{"compound": "GaPtV", "space_group": "Cmcm, no. 63", "system": "neutral antisite Pt on the Ga sublattice, supercell size: 24 atoms", "method": "r2SCAN", "average nearest-neighbor outward relaxation at the defect site [Å]": -0.004, "largest displacement of a host atom [Å]": 0.152}
{"compound": "LaZnIn", "space_group": "P63mc", "system": "Pb substituting for In, 1 in 8", "method": "r2SCAN", "ΔE_sub [eV]": 0.0}
{"compound": "O2Sc2Sn(100) surface", "space_group": "I4/mmm, no. 139", "system": "film 3.6 angstroms in thickness", "method": "rVV10", "workfunction [eV]": 4.6}
{"compound": "Cu3Ga2Hf2Ni", "space_group": "P3m1, no. 156", "method": "PBEsol", "elastic constant C33 [GPa]": 272.9, "elastic constant C44 [GPa]": 71.18, "polycrystalline Poisson's ratio ν (Hill average)": 0.299, "polycrystalline longitudinal sound velocity [km s⁻¹]": 4.851, "shear sound speed (polycrystalline) [km s⁻¹]": 2.598, "Debye temperature Θ_D from the average sound velocity [K]": 354.6}
{"compound": "BaCa2Mg", "space_group": "P4mm, no. 99", "method": "HSE06", "theoretical E_g [eV]": 0.0}
{"compound": "AgCoZr4(110) surface", "space_group": "P4/mmm, no. 123", "system": "film 9.0 angstroms in thickness", "method": "HSE12s", "remark": "doubtful: the cells may be in different spin or electronic states, so their differences needn't come from the stated change", "net spin moment [Bohr magnetons per atom]": 0.2}
{"compound": "Au5InPd6(001) surface", "space_group": "Immm, no. 71", "system": "film 12.5 angstroms in thickness", "method": "r2SCAN", "density of states within about 0.2 eV of the Fermi energy [states/eV per atom]": 0.379}
{"compound": "YSc2RhAl3Si2", "space_group": "Amm2", "system": "neutral Y-on-Al antisite (site 2 of 2), 36-atom cell", "method": "HLE17", "density of states within about 0.4 eV of the Fermi energy [states/eV per atom]": 0.458}